{"formula": "ordered In0.5Ga0.5N", "sg": "No. 31", "case": "(100) surface plane, 6.8 Å film", "xc": "PET-OMat-S (machine-learned potential)", "surface energy [J/m2]": 1.3}